## rubidium bismuth indium chloride RbBiInCl6 (space group F-43m)
r²SCAN results
rms Fermi velocity: 6.27 10⁵ m/s
Drude plasma frequency for E ∥ a: 2.58 eV
b-axis plasma frequency: 2.58 eV
Drude plasma frequency for E ∥ c: 2.58 eV

## MgRu intermetallic (space group P4/mmm)
r²SCAN results
rms Fermi velocity: 5.87 10⁵ m/s

## TaW intermetallic (space group Fd-3m)
r²SCAN results
rms Fermi velocity: 7.39 10⁵ m/s
Drude plasma frequency for E ∥ a: 7.86 eV
b-axis plasma frequency: 7.86 eV
Drude plasma frequency for E ∥ c: 7.86 eV

## BaSr4Ca intermetallic (space group P-3m1)
r²SCAN results
rms Fermi velocity: 2.82 10⁵ m/s
Drude plasma frequency for E ∥ a: 2.01 eV
b-axis plasma frequency: 2.01 eV
Drude plasma frequency for E ∥ c: 2.25 eV

## VNiPt2 intermetallic (space group Pmmn)
r²SCAN results
rms Fermi velocity: 3.30 10⁵ m/s
Drude plasma frequency for E ∥ a: 3.65 eV
b-axis plasma frequency: 4.24 eV
Drude plasma frequency for E ∥ c: 2.66 eV

## SrCu2Ga8 intermetallic (space group I4/mmm)
r²SCAN results
rms Fermi velocity: 8.59 10⁵ m/s
Drude plasma frequency for E ∥ a: 6.32 eV
b-axis plasma frequency: 6.32 eV
Drude plasma frequency for E ∥ c: 4.18 eV

## Ag2AuGe (space group Pmm2)
r²SCAN results
rms Fermi velocity: 10.63 10⁵ m/s
Drude plasma frequency for E ∥ a: 6.86 eV
b-axis plasma frequency: 7.60 eV
Drude plasma frequency for E ∥ c: 6.05 eV

## LiCa4Tl3 intermetallic (space group R-3m)
r²SCAN results
rms Fermi velocity: 5.56 10⁵ m/s
Drude plasma frequency for E ∥ a: 3.24 eV
b-axis plasma frequency: 3.24 eV
Drude plasma frequency for E ∥ c: 3.35 eV

## barium calcium niobium oxide BaCaNb2O6 (space group R32)
r²SCAN results
rms Fermi velocity: 6.29 10⁵ m/s
Drude plasma frequency for E ∥ a: 4.50 eV
b-axis plasma frequency: 4.50 eV
Drude plasma frequency for E ∥ c: 4.63 eV

## Li4RuBe12Al12 (space group I-43m)
r²SCAN results
rms Fermi velocity: 5.15 10⁵ m/s
Drude plasma frequency for E ∥ a: 4.05 eV
b-axis plasma frequency: 4.05 eV
Drude plasma frequency for E ∥ c: 4.05 eV

## Ba2HfTaO6 (space group Fm-3m)
r²SCAN results
rms Fermi velocity: 5.69 10⁵ m/s
Drude plasma frequency for E ∥ a: 3.59 eV
b-axis plasma frequency: 3.59 eV
Drude plasma frequency for E ∥ c: 3.59 eV

## BaNi2Ge2 (space group I4/mmm)
r²SCAN results
rms Fermi velocity: 5.63 10⁵ m/s
ωp,mid/ωp,min: 1.6

## SrCu4As3 (space group P4/mmm)
r²SCAN results
rms Fermi velocity: 5.65 10⁵ m/s

## lithium thorium antimonide LiThSb2 (space group I4/mmm)
r²SCAN results
rms Fermi velocity: 5.48 10⁵ m/s
Drude plasma frequency for E ∥ a: 3.93 eV
b-axis plasma frequency: 3.93 eV
Drude plasma frequency for E ∥ c: 1.17 eV
Drude plasma frequency anisotropy ratio at the r2SCAN level (largest over second largest of the three axes): 1.0

## scandium bismuth sulfide Sc4BiS2 (space group Cmcm)
r²SCAN results
rms Fermi velocity: 3.09 10⁵ m/s
Drude plasma frequency for E ∥ a: 2.42 eV
b-axis plasma frequency: 2.07 eV
Drude plasma frequency for E ∥ c: 1.77 eV

## yttrium magnesium telluride YMgTe2 (space group P-3m1)
r²SCAN results
rms Fermi velocity: 5.67 10⁵ m/s
Drude plasma frequency for E ∥ a: 3.94 eV
b-axis plasma frequency: 3.94 eV
Drude plasma frequency for E ∥ c: 1.10 eV

## SnSb4As3 (space group R3m)
r²SCAN results
rms Fermi velocity: 6.59 10⁵ m/s

## AgS (space group F-43m)
r²SCAN results
rms Fermi velocity: 5.03 10⁵ m/s
Drude plasma frequency for E ∥ a: 5.26 eV
b-axis plasma frequency: 5.26 eV
Drude plasma frequency for E ∥ c: 5.26 eV

## Sc2AuZn intermetallic (space group P4/mmm)
r²SCAN results
rms Fermi velocity: 5.16 10⁵ m/s
Drude plasma frequency for E ∥ a: 2.93 eV
b-axis plasma frequency: 2.93 eV
Drude plasma frequency for E ∥ c: 4.91 eV

## zinc gallium nitride ZnGa4N5 (space group I-4)
r²SCAN results
rms Fermi velocity: 3.21 10⁵ m/s
Drude plasma frequency for E ∥ a: 2.98 eV
b-axis plasma frequency: 2.98 eV
Drude plasma frequency for E ∥ c: 3.04 eV

## praseodymium ruthenium phosphide PrRu4P12 (space group Im-3)
r²SCAN results
rms Fermi velocity: 2.19 10⁵ m/s

## ZrCr2 intermetallic (space group I4_1/amd)
r²SCAN results
rms Fermi velocity: 2.53 10⁵ m/s
Drude plasma frequency for E ∥ a: 2.64 eV
b-axis plasma frequency: 2.64 eV
Drude plasma frequency for E ∥ c: 2.93 eV

## beryllium gallium nitride Be2GaN (space group P6_3/mmc)
r²SCAN results
rms Fermi velocity: 8.64 10⁵ m/s
Drude plasma frequency for E ∥ a: 7.39 eV
b-axis plasma frequency: 7.39 eV
Drude plasma frequency for E ∥ c: 3.30 eV

## Re4Al7Ge (space group P4mm)
r²SCAN results
rms Fermi velocity: 3.19 10⁵ m/s
Drude plasma frequency for E ∥ a: 3.09 eV
b-axis plasma frequency: 3.09 eV
Drude plasma frequency for E ∥ c: 3.00 eV